Compound & Symmetry & System & Method & Result \\
\hline
ClCu3S3Te & #160 & +1% biaxial strain in the (11-20) plane, other dimensions held & DFT-PBE & E_strained − E_unstrained 1.566 meV atom⁻¹; average in-plane normal stress (+ tensile, − compressive) 1.185 GPa \\
AuKLi2O2 & #107 & +1.5% uniaxial strain along [110] & DFT-PBE & computed direct band gap 3.170 eV \\
Al2Co & #164 & no spin & DFT-PBE & electronic DOS in a window of about ±0.4 eV centered on the Fermi energy 0.714 states/eV per atom; energy difference ΔE relative to the calculation started from ferromagnetic (FM) order 14.71 meV per Co atom \\
Al7Pt & #166 & - & PET-OMat-S (machine-learned potential) & elastic stiffness constant C44 25.97 GPa; Hill-averaged Poisson ratio 0.381; speed of sound (longitudinal, polycrystalline) 4.796 km/s; transverse acoustic velocity vT in polycrystalline form 2.101 km/s; Debye temperature from elastic constants 279.1 K \\
Co3Pt2Si10 & #139 & - & DFT-PBEsol & mean atomic volume 13.7 A^3/atom \\
As2CCa2Sc2 & #187 & +1.2% uniaxial strain along [0001] & DFT-r2SCAN & E_strained − E_unstrained 1.247 meV atom⁻¹; uniaxial stress (tension positive) 1.462 GPa \\
LaPd2Sb2 & #129 & - & DFT-PBE & electronic DOS in a window of about ±0.2 eV centered on the Fermi energy 0.400 states/eV per atom \\
Zr2Ti2CoPt & C2/m & - & EAM (force field) & mean atomic volume 17.6 A^3/atom \\
AlGa3Sb4 & #9 & - & DFT-PBEsol & relative energy E_rel (reference: Pm ordering) -0.025 meV atom⁻¹ \\
HfMoS4 & #187 & - & PBE+D3(BJ) & mean atomic volume 19.2 A^3/atom \\
CdS2Zn & #156 & - & PBE+D3(BJ) & mean atomic volume 22.4 A^3/atom \\
AgGaO4Sr2 & #123 & +3% shear strain between [110] and [001] & PET-OMAD-S (machine-learned potential) & E_strained − E_unstrained 0.705 meV atom⁻¹; shear stress τ 0.469 GPa \\